{"formula": "bare W(110) slab", "case": "surface W atom (bonded to 10 W, and to 2 C and Pt of the adsorbate; 0.1 Å above the adsorbate-free surface's top heavy atom) beside reacted Pt(MeCp)Me3 (split into C8H13Pt (on W) and CH3 (on W)), surface coverage 0.88 nm⁻²", "xc": "PBEsol ΔSCF on r²SCAN+rVV10 geometries", "remark": "its lab check passed, but had no case like this; other products may be lower", "W 4f7/2 binding energy (referenced to the Fermi level, calibrated to one measured line) [eV]": 31.40, "W 4f7/2 relative binding energy (substrate line set to zero) [eV]": 0.01}